barium strontium magnesium phosphide BaSrMgP2 [Cmc2_1]
functional: HSE06 + spin-orbit coupling
undoped conductivity over relaxation time (900 K): 8.2e-05 ×10¹⁸ per Ω m s

strontium iridium germanide SrIrGe3 [I4mm]
functional: DFT-r2SCAN
root mean square Fermi speed: 0.64 ×10⁶ m/s
coupling weighted logarithmic mean phonon energy: 14 meV
coupling weighted root mean square phonon energy: 16 meV
lambda times mean square phonon energy: 110 meV²
phonon energy below which half of lambda lies: 14 meV
highest phonon energy: 31 meV

MAB phase Mn2AlB2
functional: DFT-r2SCAN
mean linear thermal expansion (100 K): 4.7 ppm/K
mean linear thermal expansion (200 K): 9.9 ppm/K
mean linear thermal expansion (300 K): 12.2 ppm/K
mean linear thermal expansion (400 K): 13.4 ppm/K
mean linear thermal expansion (500 K): 14.0 ppm/K
mean linear thermal expansion (700 K): 14.5 ppm/K

C4H8ClLiO2 [P2_12_12_1]
functional: DFT-r2SCAN
powder d: 0.02 pm/V
largest d with pump and harmonic polarised alike: 0.03 pm/V
Miller ratio: 0.009 pm/V

HfTi2Ni3PdAs4 [Pm], at 300 K
functional: DFT-r2SCAN
median free path (heat carriers): 57 nm
median speed (heat carriers): 2.6 km/s
median lifetime (heat carriers): 17 ps

magnesium manganese hafnium selenide MgMnHfSe4 [Imma], temp. 300 K
functional: DFT-r2SCAN
median free path (heat carriers): 52 nm
median speed (heat carriers): 2.0 km/s
median lifetime (heat carriers): 23 ps

strontium lanthanum gold selenide SrLaAuSe3 [Cmcm]
functional: r2SCAN and r2SCAN+rVV10
static permittivity: 17.4

NdBi2O4Br [P4/mmm]
functional: DFT-r2SCAN
rms displacement at 298 K (Nd, c): 0.092 Å
rms displacement at 298 K (Nd, perpendicular to c): 0.070 Å
rms displacement at 298 K (Bi, c): 0.080 Å
rms displacement at 298 K (Bi, perpendicular to c): 0.078 Å
rms displacement at 298 K (O, c): 0.098 Å
rms displacement at 298 K (O, perpendicular to c): 0.081 Å

lanthanum vanadium nitride LaVN3 [P1]
functional: DFT-r2SCAN
electronic permittivity: 10.4
ionic permittivity: 16.8
refractive index: 3.22
birefringence: 0.442
reflectance below the gap: 0.277
electronic polarisability: 11.6 Å³ per formula unit

Ca3TeS2 [P-3m1], temp. 300 K
functional: r2SCAN+rVV10
lattice thermal conductivity within one 100 nm grain (a): 5.2 W/(m K)
lattice thermal conductivity within one 100 nm grain (b): 5.2 W/(m K)
lattice thermal conductivity within one 100 nm grain (c): 3.1 W/(m K)

ZrSeS [P3m1]
functional: r2SCAN + spin-orbit coupling
remark: The undoped crystal's own electrons and holes change the coefficient by 10 μV/K or more up to 10¹⁹ per cm³ at 900 K, and the second set's often at heavier doping and lower temperature too. Those values hang on the gap, and on giving electrons and holes the same relaxation time. r2SCAN usually makes a gap too narrow. HSE06 gives these bands a gap of 1.19 eV
undoped Seebeck coefficient (600 K): 16 μV/K
undoped Seebeck coefficient (900 K): -8 μV/K

CdZn7Se8 [F-43m], electrons
functional: PBEsol on HSE06 bands
drift mobility at 300 K: 760 cm²/(V s)
weighted mobility at 300 K: 36 cm²/(V s)
diffusion coefficient at 300 K: 20 cm²/s
momentum relaxation time at 300 K: 60 fs
acoustic branches share of resistance to nearest 5 percent: 0.00
conductivity mass at 300 K: 0.14 m_e

barium calcium oxide BaCa2O3 [P-3m1]
functional: DFT-r2SCAN
rms displacement along one axis at 298 K (Ba): 0.088 Å
rms displacement along one axis at 298 K (Ca): 0.079 Å
rms displacement along one axis at 298 K (O): 0.089 Å

platinum tin selenide PtSnSe4 [P2/m]
functional: r2SCAN + spin-orbit coupling
remark: The undoped crystal's own electrons and holes change the coefficient by 10 μV/K or more up to 10¹⁸ per cm³ at 600 K and up to 10¹⁹ at 900 K, and the second set's often at heavier doping and lower temperature too. Those values hang on the gap, and on giving electrons and holes the same relaxation time. r2SCAN usually makes a gap too narrow. HSE06 gives these bands a gap of 0.86 eV
undoped Seebeck coefficient (best conducting, 300 K): 313 μV/K
undoped Seebeck coefficient (best conducting, 600 K): 125 μV/K
undoped Seebeck coefficient (best conducting, 900 K): 57 μV/K
undoped Seebeck coefficient (second, 300 K): -313 μV/K
undoped Seebeck coefficient (second, 600 K): -239 μV/K
undoped Seebeck coefficient (second, 900 K): -226 μV/K

olivine-type LiLuSiO4
functional: DFT-r2SCAN
mean phonon frequency (Li): 289 cm-1
mean phonon frequency (Lu): 136 cm-1
mean phonon frequency (Si): 589 cm-1
mean phonon frequency (O): 481 cm-1

Ge3Sb4O12 [I-43d]
functional: DFT-r2SCAN
remark: signs depend on the cell's orientation
piezoelectric stress coefficient (e14): -0.08 C/m²